{"formula": "Ba8NiNb7O28", "sg": "Cm", "xc": "r²SCAN", "K_0 [GPa]": 48}
{"formula": "Ba1 O6 Y4", "sg": "Cmcm", "xc": "r²SCAN", "K_0 [GPa]": 131}